Computed values

Within r2SCAN-D4/SMD//B3LYP-D4, neutral Si–Ge bond hydrolysis in SiH2(GeH3)–GeH3 (SiGe cluster model) in water (direct reaction in pure water with no adduct, 3 more waters included explicitly, alternative to the lowest route found) (remark: this method missed its lab check; rough, as a constrained structure stands in for a saddle; ωB97M-V's barriers for Ge and SiGe are far above those from measured etch rates) is found to have a Δ‡G at 25 °C (greatest increase from the reactants or any preceding local minimum) of 117.0 kJ mol⁻¹. wurtzite Al0.75Sc0.25N with O on 6.25% of the anion sites and compensating vacancies on 2.08% of the cation sites ((0001) film at -2% biaxial strain, one quasi-random Al35Sc12N45O3 cell) was studied in LDA (remark: the same calculation in r2SCAN+rVV10 missed its lab check), where its ε_∞ perpendicular to c equals 4.99 and its out-of-plane optical dielectric constant (parallel to c) equals 5.17. The reaction HfCl4 → HfCl3* + Cl* at a full inhibitor layer of acetic acid (bound by AcOH → C2H3O2* + ½ H2; 7.2 per nm²) on bare (111) face of platinum (A = 1.67 nm² per cell) was studied in r2SCAN+rVV10 (remark: not checked against measurements; a higher saddle may lie on the way; from a constrained structure, not a true saddle; includes a rearrangement of the surface; the inhibitors move aside, over an unknown barrier; the top may be a constrained point on the way into the layer), where its E_TS relative to the separated reactants equals 0.02 eV and its E_TS(inhibited) − E_TS(uninhibited), each at its best site equals 1.70 eV. Tetrakis(dimethylamido)hafnium adsorbed on a full inhibitor layer of pivalic acid (bound by tBuCOOH + NH2* → C5H9O2* + NH3; 3.4 per nm²) on a-Si3N4 surface bearing 4.3 NH2 groups and 4.3 NH groups per nm² (A = 1.16 nm² per cell) was studied in transition-state theory on ωB97M-V//r2SCAN+rVV10 (remark: not checked against measurements; one patch of a glass that a learned potential made; the slab has a lower form; with estimated vibrations), where its log10(k_des/s⁻¹) for molecular desorption at 150 °C equals 11.4 and its log10(k_des/s⁻¹) for molecular desorption at 250 °C equals 12.9. An ordered monolayer of the alkene C6H12 (Si-H* + R-CH=CH2 → Si-CH2CH2R*, R = butyl) on H-passivated Si(100)-2×1 surface with H–Si–Si–H dimers (molecular coverage 3.38 nm⁻², 2 per periodic cell) was studied in r2SCAN+rVV10 on rev-vdW-DF2 geometries (remark: this kind of calculation missed its lab check; such changes were mostly too negative), where its surface-dipole contribution to the work function change on coating (vacuum-level step, no band bending) equals -0.70 eV. Vanadium replacing Y in cubic Y2O3 (24d site, 6-fold O coordination, mean distance 2.28 Å) was studied in HSE06 (remark: a further charge may be stable; this method missed its lab check), where its lowest stable net charge equals -1 e. An O atom (bonded to C) of intact adsorbed CO on bare a-InGaZnO4 surface (coverage 0.86 × 10¹⁴ cm⁻²) was studied in PBEsol ΔSCF on r2SCAN+rVV10 geometries (remark: not checked against measurements; one small patch, and a learned potential made the glass; a bond of the surface opens), where its O 1s CLS vs. C-bonded O in gas-phase CO equals -6.00 eV. An O atom (bonded to 1 In and 2 Ga; 2.84 Å from the defect) at an O vacancy (charge 0; the missing O was bonded to 2 In and 1 Ga; nearest metals Ga at 1.6 Å, In at 2.0 Å, In at 2.2 Å, Ga at 3.0 Å and In at 3.5 Å) in In-Ga-O in the amorphous phase (In:Ga at. ratio 3:1) was studied in LAK on r2SCAN geometries (remark: such values missed their lab check; a learned potential made the glass), where its ¹⁷O quadrupolar coupling constant C_Q equals 6.02 MHz. The reaction Si-C + HF → Si-F + H-C of one molecule with one Si-C bond in hydrogenated amorphous silicon carbonitride (SiCN:H) with 39% H (modelled as Si36N22C28H54) (at one 1.91 Å bond picked as typical, with the attacked Si bonded to 1 N and 3 C, and the leaving C to 4 Si at angles of 99°, 102° and 108° to the bond) was studied in rev-vdW-DF2 on r2SCAN+rVV10 geometries (remark: not checked against measurements; the glass is a bond-switching model), where its pre-reactive complex energy relative to the separated reactants (free molecule and empty glass) equals -0.36 eV. Within r2SCAN+rVV10, Se on Hf's site in free-standing monolayer 1T-HfSe2 (remark: the carrier is lower when delocalised; one charge is never the lowest in HSE06 (negative U); such values missed their lab check) is found to have a (0/-1) CTL above the VBM of 1.30 eV, a (0/-1) CTL below the CBM of -0.35 eV, a Fermi-level position of the 0/-1 charge-state transition, with the vacuum level as zero of -4.60 eV, a (-1/-2) CTL above the VBM of 1.12 eV, a (-1/-2) CTL below the CBM of -0.17 eV and a Fermi-level position of the -1/-2 charge-state transition, with the vacuum level as zero of -4.78 eV. Within optB88-vdW//rev-vdW-DF2, the reaction HCl* → Cl* + H* on Mo(110) precovered with 10.7 O per nm² (1.12 nm² cell) (remark: the same calculation in rev-vdW-DF2 missed its lab check on clean surfaces' barriers; the layer rearranges into a lower form than its reference; the layer has a lower arrangement that the search missed; the saddle is mainly another motion than the bond's breaking) is found to have an activation energy of the reverse reaction from the separately adsorbed products of 1.97 eV. Within scalar-relativistic r2SCAN, an isolated pair of neutral Mn and Y atoms (lowest electronic state found, relative to the separate atoms) (remark: not checked against measurements) is found to have an E_int at R = 0.25 Å of 10021.6 eV, an E_int at R = 0.3 Å of 6657.8 eV, an E_int at R = 0.35 Å of 4426.0 eV, an E_int at R = 0.4 Å of 3054.7 eV, an E_int at R = 0.45 Å of 2192.6 eV and an E_int at R = 0.5 Å of 1608.4 eV.